Neutral molybdenum on the selenium site (Mo_Se) (next to 4 Mo) in Chevrel-phase Mo6Se8Y (vs. pure elements, 30 atoms/cell) was studied in r²SCAN+rVV10, where its ΔE_f equals 4.6 eV.

Within DFT-PBEsol, a neutral europium monovacancy (V_Eu) in orthorhombic EuHgS4Sn in Ama2 (vs. pure elements, 28 atoms/cell) is found to have a ΔE_f of 5.4 eV.

A neutral Mo vacancy (next to 2 Ag, 1 Al, 10 Mo and 1 Pt) in Mo12PtAg2Al in P2/m (32-atom cell, from the pure elements) was studied in DFT (r2SCAN), where its ΔE_f equals 2.6 eV.

Within vdW-DF-C09, neutral tellurium on the arsenic site (Te_As) in tetragonal As2Pd7Te2Zn in I4/mmm (vs. pure elements, 24 atoms/cell) (remark: doubtful: it includes the strain energy of another functional's geometry) is found to have a ΔE_f of 0.1 eV.

Within DFT (r2SCAN), a neutral aluminum self-interstitial (Al_i) in rhombohedral Al6As6GaP in R3m (vs. pure elements, 42 atoms/cell) is found to have a ΔE_f of 3.3 eV.

Neutral arsenic on the gallium site (As_Ga) (next to 2 P and 2 Sb) in tetragonal AsGa4P2Sb in P-4m2 (vs. pure elements, 32 atoms/cell) was studied in hybrid DFT (HSE06) (remark: doubtful: it includes the strain energy of another functional's geometry), where its ΔE_f equals 2.2 eV.

Neutral interstitial xenon (Xe_i) in tetragonal EuGe3Ni in I4mm (vs. pure elements, 25 atoms/cell) was studied in PET-OMat-S (machine-learned potential), where its ΔE_f equals 7.8 eV.

A neutral phosphorus monovacancy (V_P) (4-fold site) in orthorhombic AlBP2 in Pmn2_1 (vs. pure elements, 32 atoms/cell) was studied in DFT (r2SCAN), where its ΔE_f equals 2.3 eV.

A neutral Si vacancy in VSi2 in I4/mmm (27-atom cell, V-rich) was studied in DFT-PBEsol, where its ΔE_f equals 2.5 eV.

A neutral sodium self-interstitial (Na_i) in rhombohedral AgBr6Na2Sb in R3 (vs. pure elements, 30 atoms/cell) was studied in DFT (LDA) (remark: doubtful: it includes the strain energy of another functional's geometry), where its ΔE_f equals -1.0 eV.

Neutral silicon on the nickel site (Si_Ni) in orthorhombic NiSiTa in Pnma (vs. pure elements, 24 atoms/cell) was studied in hybrid DFT (HSE06) (remark: doubtful: it includes the strain energy of another functional's geometry), where its ΔE_f equals 1.0 eV.

A neutral tin monovacancy (V_Sn) in cubic K2NbO6Sn in Fm-3m (vs. pure elements, 40 atoms/cell) was studied in DFT-PBEsol, where its ΔE_f equals 8.8 eV.

Within MACE-MPA-0 (machine-learned potential), a neutral germanium monovacancy (V_Ge) in cubic Ge2N4Sn in Fd-3m (vs. pure elements, 28 atoms/cell) is found to have a ΔE_f of 6.5 eV.

Within DFT (r2SCAN), a neutral hafnium self-interstitial (Hf_i) in rhombohedral Ga6HfPt in R-3m (vs. pure elements, 32 atoms/cell) is found to have a ΔE_f of -0.2 eV.

Within DFT (LDA), a neutral scandium monovacancy (V_Sc) (7-fold site) in monoclinic CsCu2Sc3Te6 in C2/m (vs. pure elements, 36 atoms/cell) (remark: doubtful: it includes the strain energy of another functional's geometry) is found to have a ΔE_f of 4.5 eV.

A neutral tungsten self-interstitial (W_i) in monoclinic S8SnTi2W in C2/m (vs. pure elements, 36 atoms/cell) was studied in DFT (r2SCAN), where its ΔE_f equals 0.8 eV.

A neutral selenium self-interstitial (Se_i) in rhombohedral InNi3Se2Sn in R-3m (vs. pure elements, 28 atoms/cell) was studied in AM05 (remark: doubtful: it includes the strain energy of another functional's geometry), where its ΔE_f equals 2.1 eV.

A neutral O interstitial in ScZr2ZnN in P4/mmm (30-atom cell, from the pure elements) was studied in r²SCAN+D3(BJ), where its ΔE_f equals -4.5 eV.

Within DFT-PBEsol, a neutral copper monovacancy (V_Cu) in chalcopyrite CuGaTe2 in I-42d (vs. pure elements, 32 atoms/cell) is found to have a ΔE_f of 0.3 eV.

Within MACE-MPA-0 (machine-learned potential), a neutral gallium monovacancy (V_Ga) (site 3 of 4) in tetragonal Ga9ScY2 in P4/mmm (vs. pure elements, 48 atoms/cell) is found to have a ΔE_f of 0.8 eV.

A neutral oxygen monovacancy (V_O) in trigonal Bi2CaO6 in P-31m (vs. pure elements, 27 atoms/cell) was studied in DFT (r2SCAN), where its ΔE_f equals 1.8 eV.

Within DFT (r2SCAN), a neutral Au-on-Ni antisite in NiAu4Cu2 in I4/mmm (28-atom cell, from the pure elements) is found to have a ΔE_f of 0.1 eV.

A neutral scandium monovacancy (V_Sc) (10-fold site) in monoclinic CoSc2Si2 in C2/m (vs. pure elements, 30 atoms/cell) was studied in r²SCAN+rVV10, where its ΔE_f equals 3.9 eV.

Within rVV10, a neutral antimony monovacancy (V_Sb) (site 3 of 6) in monoclinic Sb6Se2Te7 in Cm (vs. pure elements, 45 atoms/cell) is found to have a ΔE_f of 1.4 eV.